Calculated properties

We ran hybrid DFT (HSE06) on PtSn3O8 in P2/m, No. 10 and found that its calculated direct band gap is 2.80 eV.